DFT results

## TiRhPtAu (I-4m2)
HSE results
density of states within about 0.4 eV of the Fermi level: 0.360 states/eV per atom

## monoclinic La2AgGa10 (#12), neutral Ga monovacancy (site 1 of 4), supercell of 26 atoms
r²SCAN+SOC results
remark: doubtful: the k-mesh, or the interpolation on it, may be too coarse
density of states within about 0.4 eV of the Fermi level: 0.316 states/eV per atom

## tetragonal Ti3TaRu2 (#123), substitutional Nb on the Ta site, sublattice concentration 1/4
r²SCAN+SOC results
density of states within about 0.4 eV of the Fermi level: 0.611 states/eV per atom

## tetragonal RuIr3 (#139), substitutional Co on the Ir site (site 2 of 2), sublattice concentration 1/24
r²SCAN+rVV10 results
density of states within about 0.4 eV of the Fermi level: 0.845 states/eV per atom
spin polarisation near the Fermi level: -1.84 %
net spin moment of the cell: 2.264 μB
largest spin moment on one atom: 1.893 μB

## Co5Ni3Ag2 (P3m1)
LDA results
density of states within about 0.4 eV of the Fermi level: 1.059 states/eV per atom
spin polarisation near the Fermi level: -66.29 %
largest spin moment on one atom: 1.786 μB

## TiPt6Zn (P4/mmm)
GGA-PBEsol results
density of states within about 0.4 eV of the Fermi level: 0.578 states/eV per atom

## Nb3Au2 (I4/mmm), Ir substituting for Au, 25% Ir
WC results
density of states within about 0.4 eV of the Fermi level: 0.759 states/eV per atom

## trigonal diiron nitride (#162), substitutional Al on the Fe site, 16.7% Al-doped
GGA-PBEsol results
remark: doubtful: the average over energy may be far from the value at the Fermi level itself, and can even change the other way
density of states within about 0.4 eV of the Fermi level: 0.950 states/eV per atom